DFT results

freestanding (001)-oriented antipolar Pbca Hf0.5Zr0.5O2 thin film with a thickness of 6 cation layers, bare slab biaxially strained by +1.5%, Hf and Zr on alternating cation planes, indices based on a 10.0 × 5.2 × 5.1 Å unit cell / r²SCAN+rVV10 (remark: not checked against measurements; it may have no barrier to the lower form; only metastable) / surface stress component parallel to the 5.32 Å lattice vector (positive = tensile): 0.20 N/m / surface stress in the in-plane direction orthogonal to the 5.32 Å edge of the surface cell (positive values tensile): -3.23 N/m / shear surface stress along the 5.32 Å cell edge (absolute value): 0.01 N/m